Computed values

Mg2SnZrO6 [I4/m] / rigid-ion Morse (force field) / mean atomic volume: 12.4 Å³ per atom
ScSbSe2Te [R3m, no. 160] / DFT-LDA / electron band mass: 0.59 m0
Na2Li2SeS3 [P3m1] / SCAN (remark: doubtful: it includes the strain energy of another functional's geometry) / formation enthalpy: -1.02 eV/atom
(001)-oriented Al4GeO8 surface [C2/m, no. 12], 7.6 Å film / rigid-ion Morse (force field) / surface energy: 2.21 J m⁻²
CeB2C2 [P4/mbm, no. 127] / GGA-PBEsol (remark: doubtful: the run may have ended in a false, metastable or unconverged electronic or spin state) / magnetic moment per atom: 0.00 Bohr magnetons per atom
Mn-Cu compound MnCu5 [P2/m, no. 10] / LDA (VWN) / theoretical band gap: 0.00 eV
RhCo [R-3m], (11-20) surface, 7.8 Å film / r²SCAN / D(E) averaged from about 0.2 eV below to about 0.2 eV above E_F: 1.041 states/eV per atom / electron spin polarization in an energy window around E_F: -36.67 % / maximum local spin moment: 2.161 μ_B
Ga5P2N2As [Cm, no. 8] / PET-MAD-S 1.6 (machine-learned potential) / mean atomic volume: 16.6 Å³ per atom
WMo3Ge4Si4 [P4mm], As substituting for Si (next to 3 Ge, 3 Mo, 2 Si and 2 W), 1 in 8 / PET-OMAD-S (machine-learned potential) / substitutional energy: 0.80 eV
t-HfO2 / r²SCAN / a-axis length: 3.561 Å / c: 5.173 Å / theoretical density: 10.66 g/cm3 / mean nearest-neighbor separation: 2.051 Å / minimum interatomic distance: 2.051 Å; vs experiment: HfO2 (phase not stated): density 10 g/cm³
Cs4Pb2SnGeI12 [Pm] / MS2 (remark: doubtful: it includes the strain energy of another functional's geometry) / formation enthalpy: -1.08 eV/atom
(11-20)-oriented GaInAsSb surface [R3m, no. 160], 8.6 Å film / GGA-PBE / electron affinity (EA): 3.75 eV